1. Pt3Ni2Au (P4/mmm), at 7.5 GPa: AM05 magnetization M 0.35 μB per atom
2. WRu (Pm3̄m), in the TiRu lattice: DFT (PBEsol) (remark: doubtful) magnetization M 0.30 μB per atom
3. L12 PtNi₃: DFT (PBEsol) magnetization M 0.60 μB per atom; vs experimental value: saturation moment per atom = 0.415 μB (Cu3Au type, 0 K, ordered state)
4. LiMn3S4F2 (P-3m1), +2% uniaxial strain along [11-20], other dimensions held: hybrid DFT (HSE06) magnetization M 1.20 μB per atom
5. TiCrNiAl (F4̄3m), -2.4% uniaxial deformation along [001]: LAK magnetization M 1.26 μB per atom
6. RuCo₂Ga (Fm3̄m), in the FeCo₂Ga lattice: SOGGA magnetization M 0.94 μB per atom
7. FeCu₄S₄ (I4̄2m), uniaxial strain ∥ [001]: +3%, transverse dimensions constant: DFT (PBEsol) magnetization M 0.44 μB per atom
8. Ni₃AgN (Pm3̄m), biaxial ε∥ = +3%, (001) plane: DFT (LDA) magnetization M 0.00 μB per atom